orthorhombic Cu₂Al (001) (Cmcm, #63) (4.2 Å film) was studied in mBEEF, where its calculated band gap equals 0.00 eV.
orthorhombic MgCu₂SnSe₄ (010) (Pmn2₁, #31) (14.0 Å film) was studied in HISS+SOC (remark: doubtful: the k-points may have missed a band edge, or a crossing of bands), where its calculated band gap equals 0.17 eV.
Sc4Ag2CuAl (R-3m) was studied in HISS, where its calculated band gap equals 0.00 eV.
Within HSE12, trigonal CaAlSiH (112̄0) (P3m1, #156) (6.2 Å film) is found to have a calculated band gap of 1.07 eV.
Experimentally, CdTe (F-43m) has a band gap of 1.45 eV (bulk). orthorhombic cadmium telluride (CdTe) (Pbca, #61) was studied in vdW-DF3-opt1, where its calculated band gap equals 0.64 eV.
trigonal La₃ZnIn₂ (112̄0) (P3̄m1, #164) (8.1 Å film) was studied in HSE06, where its calculated band gap equals 0.00 eV.
MgZnHf2N4 (C2) was studied in r2SCANh, where its calculated band gap equals 3.45 eV.
The (11-20) surface of Y4C2Te (R-3m) (9.2 Å film) was studied in r2SCAN, where its calculated band gap equals 0.00 eV.